## monoclinic C₁₆H₁₂O₂ [P2₁]
r²SCAN+rVV10 shifted to the HSE06 gap results
refractive index (589 nm, 20° from c): 1.74
b-axis refractive index at 589 nm: 1.89
real part of the refractive index at 589 nm with the electric field 13° off the a axis: 1.96

## orthorhombic Ca₃In₂Y [Pmc2₁]
r2SCAN meta-GGA results
mean atomic volume: 30.9 Å³ per atom

## orthorhombic VB (vanadium monoboride) [Pnma]
r2SCAN meta-GGA results
Vzz(V): 0.83 ×10²¹ V/m²
EFG asymmetry (V): 0.34
absolute value of eQV_zz/h at the vanadium nucleus: 1.05 MHz
position of the highest-frequency peak in the vanadium NQR spectrum: 0.222 MHz
Vzz(B): -0.19 ×10²¹ V/m²
EFG asymmetry (B): 0.55

## monoclinic As₄HfNi₂Pd₂Ti₂ [Pm]
r2SCAN meta-GGA results
nearest-neighbour Ni–As distance: 2.34 angstrom
nearest-neighbour Pd–As distance: 2.44 angstrom
nearest-neighbour Ti–As distance: 2.54 angstrom
nearest-neighbour Hf–As distance: 2.66 angstrom

## tetragonal Al₂Ir₂Mn₂TaTi [P4̄m2]
r2SCAN meta-GGA results
local magnetic moment on Ta: -0.09 μ_B

## α-copper(II) molybdate
r²SCAN shifted to the HSE06 gap results
energy at which direct absorption first reaches 1 per micrometre: 3.86 eV
calculated optical absorption onset relative to Eg: 0.08 eV
energy at which direct absorption first reaches 10 per micrometre: 4.60 eV
direct absorption coefficient at 589 nm: 0.00 per μm
theoretical maximum power conversion efficiency of a 0.5 μm thick solar cell from direct absorption: 0.2 %

## cubic O₇Ru₂Sb₂ [Fd3̄m]
r2SCAN meta-GGA results
average volume of ruthenium atoms by Bader partitioning: 11.4 Å3
average volume of antimony atoms by Bader partitioning: 14.0 Å3
average volume of oxygen atoms by Bader partitioning: 11.0 Å3

## hexagonal FeMo₂Ni₃ [P6₃/mmc]
r2SCAN meta-GGA results
ħω_p: 3.25 eV
Fermi-surface rms average of vF: 2.90 ×10⁵ m/s
electrical resistivity times electron MFP: 14.6 ×10⁻¹⁶ Ω m²
lowest Drude plasma frequency: 2.53 eV
largest intraband plasma frequency: 3.56 eV
ρλ product along the best axis: 12.4 ×10⁻¹⁶ Ω m²